| Formula | Symmetry | System | Functional | Remark | Result |
|---|---|---|---|---|---|
| amorphous-phase InGaZnO4 | - | O atom (bonded to 1 In and 2 Ga; 3.67 Å from the defect) at an O vacancy (charge +2; the missing O was bonded to 1 In, 2 Ga and 1 Zn; nearest metals Ga at 2.3 Å, In at 2.4 Å, Ga at 2.5 Å, Ga at 2.8 Å and Zn at 2.9 Å) | r²SCAN | such values missed their lab check; a learned potential made the glass | quadrupole coupling C_Q of ¹⁷O 5.99 MHz; field-gradient asymmetry η 0.21 |
| Sn-doped t-HfO2 (P42/nmc, 37.5% Sn on cation sites) | - | stress-free, one quasi-random Hf20Sn12O64 cell | DFT-LDA | the same calculation in r2SCAN+rVV10 missed its lab check; the tetragonal cell is distorted, and is tetragonal only on average; linear only in small fields | mean static permittivity (at fixed strain) 39.3; lowest principal static permittivity (at fixed strain) 17.2; middle principal static permittivity (at fixed strain) 48.3; highest principal static permittivity (at fixed strain) 52.3 |
| Mo(110), with half a layer of O in threefold hollows (2×1) | - | reaction aniline → C6H6N* + H* (by C-H scission, with the H going to the surface's O), 1.12 nm² cell | rev-vdW-DF2//r2SCAN+rVV10 | not checked against measurements | reaction energy (from the separated reactants to the adsorbed products) -0.58 eV |
| amorphous HfO2 with 6.7 OH per 100 Å² of surface | - | reaction Hf(NMe2)4 → HfC8H24N4(H)* (in which the surface's O-H bond parts, with what it took from the surface in brackets; Hf(NMe2)4 = tetrakis(dimethylamido)hafnium) at a full inhibitor layer of iodoethane (bound by EtI → C2H5* + I*; 1.7 per nm²), 1.19 nm² cell, gas at 10 Pa | transition-state theory on rev-vdW-DF2//r2SCAN+rVV10 | not checked against measurements; crowded by its periodic images; from a constrained structure, not a true saddle; one patch of a glass that a learned potential made; other bonds change too; the product can fall back, so it assumes a further step that takes 1 s; with estimated vibrations | log10 of the net rate per site in s⁻¹, ignoring competing reactions (150 °C) -1.6; log10 of the net rate per site in s⁻¹, ignoring competing reactions (250 °C) -5.3; log10 of the net rate per site in s⁻¹, ignoring competing reactions (350 °C) -7.7 |
| WS2/MoS2/WS2 trilayer with AbA BaB AbA stacking | - | sites lettered from the bottom, anions in capitals, strained to a common lattice | optB86b-vdW | not checked against measurements | lattice constant 3.166 Å; interlayer binding energy (per interface) 25.35 meV/Å²; electrostatic potential step (vacuum above minus below) 0.0 mV; out-of-plane 2D polarization (positive upward) 0.000 pC/m |
| CoSi2 | Fm-3m | interstitial Pt | r²SCAN | not checked against measurements | formation energy relative to that of Pt's most stable site (extreme Co-rich limit, where a native defect costs no energy) 1.44 eV; formation energy relative to that of Pt's most stable site (extreme Si-rich limit, where a native defect costs no energy) 2.38 eV; formation energy relative to that of Pt's most stable site (chemical potentials midway between their two extremes) 1.91 eV |
| amorphous Ta2O5 with 4.7 OH per 100 Å² of surface | - | reaction Ru(acac)2(CO)2 → Ru(acac)(CO)2* + acac* (Ru(acac)2(CO)2 = bis(acetylacetonato)dicarbonylruthenium), 1.27 nm² cell | rev-vdW-DF2//r2SCAN+rVV10 | not checked against measurements; one patch of a glass that a learned potential made; the slab has a lower form | reaction energy (from the separated reactants to the adsorbed products, with the surface annealed) -0.08 eV |
| the (115)[1-10] symmetric tilt grain boundary in C11b MoSi2 | - | - | r²SCAN | - | shortest Mo-Mo distance 2.65 Å; shortest Mo-Si distance 2.46 Å; shortest Si-Si distance 2.28 Å |
| rutile SnO2 | P42/mnm | H interstitial adjacent to Zn replacing Sn (H_i–Zn_Sn), charge -1, atom: Zn with 6 O at 1.97 to 2.35 Å, part of the defect | PBEsol ΔSCF on r2SCAN geometries | such values missed their lab check, which had only other elements | core-level Zn 2p binding-energy shift (relative to Zn on Sn's site at charge -2) 0.68 eV |
| F adsorbed on clean Al(111), coverage 10.9 nm⁻² | - | 0.83 nm² cell | rev-vdW-DF2//r2SCAN+rVV10 | a rebuilt layer, which a real surface needn't reach; r2SCAN+rVV10 missed its lab check on level shifts | work function 5.72 eV; change in work function from the unmodified surface 1.48 eV |
| sixth transition state in the aqueous cleavage of the Si-N bond of Si(OSiH3)(NH2)2-NHSiH3 (a cluster model of silicon oxynitride) by water (helped by H3PO4) | - | 3 further explicit waters, etchant at 1 mol/L, associative path; at this point: 2 H transfers | ωB97M-V/SMD//B3LYP-D4 | - | Si-N Wiberg bond order (bond to the leaving group) 0.62; intrinsic atomic orbital charge on the central Si 1.80 e; intrinsic atomic orbital charge on the leaving N -1.07 e |
| Co65Al35 in amorphous form | - | melt-quenched, begun with parallel moments | GGA-PBEsol | one sample is partly crystalline; a learned potential made the glass | rough share of the projected density of states at the Fermi level (on Co) 99 %; rough share of the projected density of states at the Fermi level (on Al) 1 % |
| InN | P63mc | slip by 1/3[-12-10] on the (10-10) plane, between atomic planes 2.05 Å apart, with 2×10²⁰ free holes per cm³ | PBEsol on r2SCAN geometries | not checked against measurements | unstable stacking fault energy (relaxed only along the normal) 1410 mJ/m² |
| HCHO adsorbed on the Al-terminated (110) surface of γ-TiAl | - | - | r2SCAN+rVV10//rev-vdW-DF2 | the same calculation in rev-vdW-DF2 missed its lab check on binding energies; the slab's lower magnetic state isn't used | harmonic free energy of adsorption at 10 Pa (200 °C) -0.94 eV; harmonic free energy of adsorption at 10 Pa (300 °C) -0.67 eV; harmonic free energy of adsorption at 10 Pa (400 °C) -0.41 eV |
| HF attack on Si(CH2SiH3)2(OH)-CH2SiH3 (a cluster representing SiC or SiCO) in water leading to Si–C cleavage | - | 3 further explicit waters, etchant at 1 mol/L, dissociative path | ωB97M-V/SMD//B3LYP-D4 | this method missed its lab check | electronic energy of the reactant complex relative to the separated reactants -31.4 kJ/mol; electronic energy of the first transition state relative to the separated reactants (H transfer) 96.8 kJ/mol; electronic energy of the first intermediate relative to the separated reactants (with the bond whole) 89.8 kJ/mol; electronic energy of the second intermediate relative to the separated reactants (with the bond broken and nothing in its place) 71.2 kJ/mol; electronic energy of the product complex relative to the separated reactants -143.1 kJ/mol |
| the aqueous cleavage of the Si-N bond of SiF3-NHSiH3 (a cluster model of silicon nitride) by water (helped by acetic acid) | - | 3 further explicit waters, etchant at 1 mol/L, associative path | LC-ωPBE-D3(BJ)/SMD//B3LYP-D4 | this method missed its lab check; ωB97M-V's Si-N barriers are far below those from measured etch rates | Gibbs energy barrier at 25 °C (largest rise from the reactants or any minimum reached first) 27.4 kJ/mol; log10 of the Eyring rate per bond in s⁻¹ (25 °C, 1 mol/L of etchant) 8.0 |
| polar orthorhombic ZrO2 (No. 29) with 3.12% of the anions replaced by N and 1.56% of the O sites vacant to balance charge | - | stress-free, Zr32O61N2 cell | r2SCAN+rVV10 | - | mean Born effective charge of Zr 5.33 e; mean Born effective charge of O -2.69 e; mean Born effective charge of N -3.19 e |
| HfSi2 | Cmcm | Si on the Hf site (SiHf) | PBEsol + dilute-defect thermodynamics with r2SCAN vibrations | not checked against measurements | log10 of the equilibrium concentration per lattice site at 400 °C (stoichiometric crystal) -11.7; log10 of the equilibrium concentration per lattice site at 400 °C (0.2 at.% excess Hf) -25.1; log10 of the equilibrium concentration per lattice site at 400 °C (0.2 at.% excess Si) -5.0 |
| isolated neutral Pd–Xe diatomic system | - | lowest electronic state found, relative to the separate atoms | scalar-relativistic PBE0 | not checked against measurements | interaction energy (0.8 Å apart) 692.9 eV; interaction energy (0.9 Å apart) 442.5 eV; interaction energy (1 Å apart) 281.0 eV; interaction energy (1.1 Å apart) 177.9 eV; interaction energy (1.2 Å apart) 113.1 eV; interaction energy (1.3 Å apart) 72.34 eV |
| zinc-blende GaAs | F-43m | F on As's site, charge +1, spin 1/2, about Cs symmetry, nucleus: As with 4 Ga at 2.45 Å, 6.19 Å from the atom with the most spin, mean of 2 alike | HSE | this charge is never the stable one; the isotropic part lacks core polarization; in a test radical the isotropic part was over 25% off the all-electron value | isotropic ⁷⁵As hyperfine coupling a 42.1 MHz; axial ⁷⁵As hyperfine coupling b (A∥ = a + 2b) 5.73 MHz |
| clean (010) surface of β-Ga2O3 | - | surface O atom (bonded to 4 Ga; 1.7 Å below the surface's top heavy atom; one of 4 alike) | PBEsol ΔSCF on r2SCAN+rVV10 geometries | its lab check passed, but had no case like this; the surface is metastable, as it has a lower form | core-level O 1s binding energy (from the vacuum level, calibrated to one measured line) 536.61 eV; core-level O 1s binding-energy shift (relative to the substrate's own line) 0.18 eV |
| step in which adsorbed CH3C(C)C(C)CH2 and adsorbed O react to give adsorbed CH2C(C)C(C)CH2 and adsorbed OH on Ru(0001) | - | - | harmonic transition-state theory on r2SCAN+rVV10//rev-vdW-DF2 | the same calculation in rev-vdW-DF2 missed its lab check on barriers | log10 of the forward rate constant in s⁻¹ (200 °C, per site at unit coverages) -4.8; log10 of the forward rate constant in s⁻¹ (300 °C, per site at unit coverages) -1.7; log10 of the forward rate constant in s⁻¹ (400 °C, per site at unit coverages) 0.4; log10 of the backward rate constant in s⁻¹ (300 °C, per site at unit coverages) 4.1 |
| amorphous Al2O3 with 7.2 OH per 100 Å² of surface | - | reaction C4H4N* + H2 → pyrrole + H* at a full inhibitor layer of pyrrole (bound by pyrrole + OH* → C4H4N* + H2O; 2.7 per nm²), 1.11 nm² cell | ωB97M-V//r2SCAN+rVV10 | r2SCAN+rVV10 missed its lab check on layers' densities and losses; a higher saddle may lie on the way; one patch of a glass that a learned potential made; the slab has a lower form | activation barrier (from the adsorbed state) 1.83 eV; transition-state energy (relative to the separated reactants) 1.69 eV |
| low-cristobalite SiO2 (101) facet terminated by single silanols at 4.9/nm² | - | Cl atom (in Cl3H2HfO3Si; bonded to Si; one of 3 alike) of the adsorbed product of the step Hf-O-H* + SiCl4 → Hf-O-SiCl3* + HCl (earlier: HfCl4 binds at O-H and loses Cl as HCl, then H2O replaces the grafted group's Cl with OH, releasing HCl (three times)), coverage 0.61 per nm² | r2SCAN on r2SCAN+rVV10 geometries | the product may have lower forms | Bader charge of Cl (ground state) -0.74 e; Bader charge of Cl (with the core hole, counting its charge) 0.03 e; adsorbate's gain of Bader electrons with the core hole (which overstates the charge transfer) 0.06 |